According to r²SCAN + Boltzmann transport with a constant relaxation time, SrPtGe (P2$_{1}$3, cubic) (r2SCAN-optimized geometry) (remark: this method missed its lab check on Hall coefficients for a constant mean free path) has an ordinary weak-field Hall coefficient at 295 K (negative if electron-like) of 12.4 ×10⁻¹⁰ m³/C. According to PBEsol + Boltzmann transport with a constant mean free path, LiIn (Fd-3m, cubic) (r2SCAN-optimized geometry) (remark: the same calculation in r2SCAN missed its lab check; the lattice has imaginary phonons at 295 K in one or more functionals; the mean Hall coefficient's sign depends on the scattering that is assumed) has an ordinary weak-field Hall coefficient at 295 K (negative if electron-like) of -6.41 ×10⁻¹⁰ m³/C. At the r²SCAN with spin–orbit coupling + Boltzmann transport with a constant relaxation time level, CoSn-type RhPb (r2SCAN-optimized geometry) (remark: the same calculation in r2SCAN missed its lab check on Hall coefficients for a constant mean free path; so anisotropic that a polycrystal's value can lie far from the mean) shows an ordinary weak-field Hall coefficient at 295 K (negative if electron-like) (field along a) of 2.93 ×10⁻¹⁰ m³/C, an ordinary weak-field Hall coefficient at 295 K (negative if electron-like) (field along c) of -14.4 ×10⁻¹⁰ m³/C and an ordinary weak-field Hall coefficient at 295 K (negative if electron-like) (averaged over directions) of -2.86 ×10⁻¹⁰ m³/C. At the r²SCAN with spin–orbit coupling + Boltzmann transport with a constant relaxation time level, Laves phase CsBi$_{2}$ (Fd-3m, cubic) (r2SCAN-optimized geometry) (remark: the same calculation in r2SCAN missed its lab check on Hall coefficients for a constant mean free path; without dispersion, so weakly bound layers or chains may lie too far apart) shows an ordinary weak-field Hall coefficient at 295 K (negative if electron-like) of 0.393 ×10⁻¹⁰ m³/C. At the r²SCAN with spin–orbit coupling + Boltzmann transport with a constant relaxation time level, Ca$_{2}$SnGe$_{2}$ (P4/mbm, tetragonal) (r2SCAN-optimized geometry) (remark: the same calculation in r2SCAN missed its lab check on Hall coefficients for a constant mean free path) shows an ordinary weak-field Hall coefficient at 295 K (negative if electron-like) (field along a) of -0.734 ×10⁻¹⁰ m³/C, an ordinary weak-field Hall coefficient at 295 K (negative if electron-like) (field along c) of 4.63 ×10⁻¹⁰ m³/C and an ordinary weak-field Hall coefficient at 295 K (negative if electron-like) (averaged over directions) of 1.05 ×10⁻¹⁰ m³/C. At the LAK + Boltzmann transport with a constant relaxation time level, LaRhSi$_{3}$ (I4mm, tetragonal) (r2SCAN-optimized geometry) (remark: the same calculation in r2SCAN missed its lab check on Hall coefficients for a constant mean free path) shows an ordinary weak-field Hall coefficient at 295 K (negative if electron-like) (field along a) of 1.25 ×10⁻¹⁰ m³/C, an ordinary weak-field Hall coefficient at 295 K (negative if electron-like) (field along c) of 4.20 ×10⁻¹⁰ m³/C and an ordinary weak-field Hall coefficient at 295 K (negative if electron-like) (averaged over directions) of 2.23 ×10⁻¹⁰ m³/C. At the r²SCAN with spin–orbit coupling + Boltzmann transport with a constant relaxation time level, LuNiSn (Pnma, orthorhombic) (at the r2SCAN equilibrium geometry, lattice constants ordered b < a < c) (remark: the same calculation in r2SCAN missed its lab check on Hall coefficients for a constant mean free path) shows an ordinary weak-field Hall coefficient at 295 K (negative if electron-like) (field along a) of 6.85 ×10⁻¹⁰ m³/C, an ordinary weak-field Hall coefficient at 295 K (negative if electron-like) (field along b) of 0.198 ×10⁻¹⁰ m³/C, an ordinary weak-field Hall coefficient at 295 K (negative if electron-like) (field along c) of 3.06 ×10⁻¹⁰ m³/C and an ordinary weak-field Hall coefficient at 295 K (negative if electron-like) (averaged over directions) of 3.37 ×10⁻¹⁰ m³/C. According to LAK + Boltzmann transport with a constant mean free path, Cu3Au-type HfIr$_{3}$ (r2SCAN-optimized geometry) (remark: the same calculation in r2SCAN missed its lab check) has an ordinary weak-field Hall coefficient at 295 K (negative if electron-like) of 1.89 ×10⁻¹⁰ m³/C. At the PBEsol + Boltzmann transport with a constant mean free path level, NaCl-type LaSb (r2SCAN-optimized geometry) (remark: the same calculation in r2SCAN missed its lab check; without dispersion, so weakly bound layers or chains may lie too far apart) shows an ordinary weak-field Hall coefficient at 295 K (negative if electron-like) of -26.6 ×10⁻¹⁰ m³/C. According to r²SCAN + Boltzmann transport with a constant relaxation time, ordered Mg$_{0.75}$Hg$_{0.25}$ (P6$_{3}$/mmc, hexagonal) (r2SCAN-optimized geometry) (remark: this method missed its lab check on Hall coefficients for a constant mean free path; a component's sign depends on the scattering that is assumed) has an ordinary weak-field Hall coefficient at 295 K (negative if electron-like) (field along a) of -5.28 ×10⁻¹⁰ m³/C, an ordinary weak-field Hall coefficient at 295 K (negative if electron-like) (field along c) of 1.87 ×10⁻¹⁰ m³/C and an ordinary weak-field Hall coefficient at 295 K (negative if electron-like) (averaged over directions) of -2.90 ×10⁻¹⁰ m³/C. According to LAK + Boltzmann transport with a constant relaxation time, Ba3CrN3 (P63/m) (r2SCAN structure) (remark: the same calculation in r2SCAN missed its lab check on Hall coefficients for a constant mean free path; the structure isn't fully relaxed; a component's sign depends on the scattering that is assumed; so anisotropic that a polycrystal's value can lie far from the mean; numerically unsure, as it hardly conducts in one direction) has an ordinary weak-field Hall coefficient at 295 K (negative if electron-like) (field along a) of 18.5 ×10⁻¹⁰ m³/C, an ordinary weak-field Hall coefficient at 295 K (negative if electron-like) (field along c) of 584 ×10⁻¹⁰ m³/C and an ordinary weak-field Hall coefficient at 295 K (negative if electron-like) (averaged over directions) of 207 ×10⁻¹⁰ m³/C. According to r²SCAN + Boltzmann transport with a constant relaxation time, CaZn$_{11}$ (I4$_{1}$/amd, tetragonal) (r2SCAN-optimized geometry) (remark: this method missed its lab check on Hall coefficients for a constant mean free path; the mean Hall coefficient's sign depends on the scattering that is assumed) has an ordinary weak-field Hall coefficient at 295 K (negative if electron-like) (field along a) of -2.65 ×10⁻¹⁰ m³/C, an ordinary weak-field Hall coefficient at 295 K (negative if electron-like) (field along c) of 0.209 ×10⁻¹⁰ m³/C and an ordinary weak-field Hall coefficient at 295 K (negative if electron-like) (averaged over directions) of -1.69 ×10⁻¹⁰ m³/C. At the LAK + Boltzmann transport with a constant relaxation time level, ThCr2Si2-type SrPd$_{2}$Sb$_{2}$ (r2SCAN-optimized geometry) (remark: the same calculation in r2SCAN missed its lab check on Hall coefficients for a constant mean free path) shows an ordinary weak-field Hall coefficient at 295 K (negative if electron-like) (field along a) of 1.18 ×10⁻¹⁰ m³/C, an ordinary weak-field Hall coefficient at 295 K (negative if electron-like) (field along c) of -0.732 ×10⁻¹⁰ m³/C and an ordinary weak-field Hall coefficient at 295 K (negative if electron-like) (averaged over directions) of 0.545 ×10⁻¹⁰ m³/C. According to HSE06 + Boltzmann transport with a constant relaxation time, Ni3Ti-type HfPd$_{3}$ (r2SCAN-optimized geometry) (remark: the same calculation in r2SCAN missed its lab check on Hall coefficients for a constant mean free path; a component's sign depends on the scattering that is assumed) has an ordinary weak-field Hall coefficient at 295 K (negative if electron-like) (field along a) of 5.86 ×10⁻¹⁰ m³/C, an ordinary weak-field Hall coefficient at 295 K (negative if electron-like) (field along c) of 26.6 ×10⁻¹⁰ m³/C and an ordinary weak-field Hall coefficient at 295 K (negative if electron-like) (averaged over directions) of 12.8 ×10⁻¹⁰ m³/C. At the r²SCAN + Boltzmann transport with a constant mean free path level, SrNi$_{12}$B$_{6}$ (R-3m, rhombohedral) (r2SCAN-optimized geometry) (remark: this method missed its lab check; the bands' parts of the mean Hall coefficient nearly cancel, so unequal scattering could change even its sign) shows an ordinary weak-field Hall coefficient at 295 K (negative if electron-like) (field along a) of -1.30 ×10⁻¹⁰ m³/C, an ordinary weak-field Hall coefficient at 295 K (negative if electron-like) (field along c) of -0.489 ×10⁻¹⁰ m³/C and an ordinary weak-field Hall coefficient at 295 K (negative if electron-like) (averaged over directions) of -1.03 ×10⁻¹⁰ m³/C. At the PBEsol + Boltzmann transport with a constant relaxation time level, Sc$_{5}$Ge$_{3}$ (P6$_{3}$/mcm, hexagonal) (r2SCAN-optimized geometry) (remark: the same calculation in r2SCAN missed its lab check on Hall coefficients for a constant mean free path) shows an ordinary weak-field Hall coefficient at 295 K (negative if electron-like) (field along a) of -10.8 ×10⁻¹⁰ m³/C, an ordinary weak-field Hall coefficient at 295 K (negative if electron-like) (field along c) of -5.50 ×10⁻¹⁰ m³/C and an ordinary weak-field Hall coefficient at 295 K (negative if electron-like) (averaged over directions) of -9.03 ×10⁻¹⁰ m³/C.